Hf2Zr2Se4Te3S, sheet
functional: DFT-PBEsol
remark: doubtful: the cell and its end members may not have kept one structure
enthalpy of mixing from the two-dimensional end members Hf₄Se₄Te₃S and Zr₄Se₄Te₃S of the same structure type: -1.547 meV per atom

HfZr3Se4Te3S, sheet
functional: PET-OMAD-S (machine-learned potential)
remark: doubtful: the cell and its end members may not have kept one structure
enthalpy of mixing from the two-dimensional end members Hf₄Se₄Te₃S and Zr₄Se₄Te₃S of the same structure type: -0.190 meV per atom